Q: What does r²SCAN+rVV10 give for RbK2RhCl6 (Pmmn)?
A: The volume per atom is 31 Å3/atom.

Task: estimate the DFT-r2SCAN result for Au2Zn (I4/mmm).
Answer: volume per atom 16 Å3/atom

Task: estimate the DFT-r2SCAN result for Ba₂HfInO₆ (Fm-3m).
Answer: volume per atom 15 Å3/atom

Task: estimate the DFT-r2SCAN result for Ir₂NbTa₅ (P-4m2).
Answer: volume per atom 17 Å3/atom

Task: estimate the DFT-r2SCAN result for B₆Nb₄Ta (Cmmm).
Answer: volume per atom 11 Å3/atom

Q: What does DFT-r2SCAN give for O₁₀P₂Tl₂U (P-1)?
A: The volume per atom is 15 Å3/atom.

Task: estimate the DFT-r2SCAN result for InLa₁₂Zn₅ (Immm).
Answer: volume per atom 31 Å3/atom

Task: estimate the r²SCAN+rVV10 result for AsPtSe₄ (C2/m).
Answer: volume per atom 22 Å3/atom

Q: What does DFT-r2SCAN give for Ba₃S₇Ti₂ (I4/mmm)?
A: The volume per atom is 24 Å3/atom.

Q: What does r²SCAN+rVV10 give for CsBaInCl6 (P-31c)?
A: The volume per atom is 36 Å3/atom.

Task: estimate the r²SCAN+U result for AlMnO₅Si (Pnnm).
Answer: volume per atom 12 Å3/atom

Task: estimate the DFT-r2SCAN result for CoSn₃Y (I4mm).
Answer: volume per atom 23 Å3/atom